Within r2SCAN+rVV10, boron-doped wurtzite GaN (4.17% of cation sites) (stress-free, one quasi-random Ga46B2N48 cell, single domain) (remark: this method missed its lab check) is found to have a piezoelectric strain coefficient d33 of 2.4 pm/V, a piezoelectric strain coefficient d31 of -1.3 pm/V, a piezoelectric strain coefficient d15 of -2.8 pm/V and an effective piezoelectric coefficient d33,f of a clamped film along c of 1.78 pm/V. wurtzite-structure Zn0.67Mg0.33O with 2.08% cation-site occupancy by cerium and 2.08% charge-compensating metal-site vacancies (stress-free, one quasi-random Zn30Mg16CeO48 cell, single domain) was studied in DFT (LDA) (remark: the same calculation in r2SCAN+rVV10 missed its lab check), where its piezoelectric strain coefficient d33 equals 15.0 pm/V, its piezoelectric strain coefficient d31 equals -6.6 pm/V, its piezoelectric strain coefficient d15 equals -9.8 pm/V and its effective piezoelectric coefficient d33,f of a clamped film along c equals 8.14 pm/V. Within r2SCAN+rVV10, wurtzite AlN with Zn on 12.5% of the cation sites and Ge on 12.5% of the cation sites (stress-free, one quasi-random Al36Zn6Ge6N48 cell, single domain) (remark: this method missed its lab check) is found to have a piezoelectric strain coefficient d33 of 4.3 pm/V, a piezoelectric strain coefficient d31 of -1.9 pm/V, a piezoelectric strain coefficient d15 of -3.1 pm/V and an effective piezoelectric coefficient d33,f of a clamped film along c of 3.23 pm/V. polar orthorhombic (Pca21) Hf0.5Zr0.5O2 with N on 9.38% of the anion sites and compensating vacancies on 4.69% of the O sites (stress-free, one quasi-random Hf16Zr16O55N6 cell, single domain, axis 1 the long one and 3 along the polarization as counted from fluorite) was studied in DFT-r2SCAN (remark: not checked against measurements; a more distorted form of the stress-free polar phase is lower), where its piezoelectric strain coefficient d33 equals -1.0 pm/V, its piezoelectric strain coefficient d31 equals -0.7 pm/V, its piezoelectric strain coefficient d32 equals -1.7 pm/V, its piezoelectric strain coefficient d15 equals -0.2 pm/V, its piezoelectric strain coefficient d24 equals 8.0 pm/V and its effective piezoelectric coefficient d33,f of a clamped film along c equals -1.76 pm/V. the polar Pca2₁ phase of Hf0.5Zr0.5O2 with 6.25 cat.% Cr and compensating vacancies on 1.56% of O sites (stress-free, one quasi-random Hf15Zr15Cr2O63 cell, single domain, axis 1 the long one and 3 along the polarization as counted from fluorite) was studied in DFT (LDA) (remark: not checked against measurements), where its piezoelectric strain coefficient d33 equals -3.6 pm/V, its piezoelectric strain coefficient d31 equals -0.4 pm/V, its piezoelectric strain coefficient d32 equals -1.9 pm/V, its piezoelectric strain coefficient d15 equals -1.1 pm/V, its piezoelectric strain coefficient d24 equals 7.9 pm/V and its effective piezoelectric coefficient d33,f of a clamped film along c equals -4.46 pm/V. Within DFT (LDA), polar o-HfO2 with 75% of the cations replaced by Zr (stress-free, one quasi-random Zr24Hf8O64 cell, single domain, axis 1 the long one and 3 along the polarization as counted from fluorite) (remark: not checked against measurements) is found to have a piezoelectric strain coefficient d33 of -3.2 pm/V, a piezoelectric strain coefficient d31 of -0.9 pm/V, a piezoelectric strain coefficient d32 of -2.6 pm/V, a piezoelectric strain coefficient d15 of -1.9 pm/V, a piezoelectric strain coefficient d24 of 8.5 pm/V and an effective piezoelectric coefficient d33,f of a clamped film along c of -4.45 pm/V. Within DFT-r2SCAN, polar orthorhombic (Pca21) HfO2 with W on 12.5% of the cation sites and compensating vacancies on 6.25% of the cation sites (stress-free, one quasi-random Hf26W4O64 cell, single domain, axis 1 the long one and 3 along the polarization as counted from fluorite) (remark: not checked against measurements; uncertain, as one strain is very soft) is found to have a piezoelectric strain coefficient d33 of -2.6 pm/V, a piezoelectric strain coefficient d31 of -14.4 pm/V, a piezoelectric strain coefficient d32 of -1.6 pm/V, a piezoelectric strain coefficient d15 of -19.6 pm/V and a piezoelectric strain coefficient d24 of 7.3 pm/V. Within DFT-HSE06, polar orthorhombic (Pca21) ZrO2 with Y on 6.25% of the cation sites, Si on 3.12% of the cation sites and compensating vacancies on 1.56% of the O sites (stress-free, one quasi-random Zr29Y2SiO63 cell, single domain, axis 1 the long one and 3 along the polarization as counted from fluorite) (remark: not checked against measurements; functionals disagree widely) is found to have a piezoelectric strain coefficient d33 of -0.3 pm/V and an effective piezoelectric coefficient d33,f of a clamped film along c of -1.38 pm/V.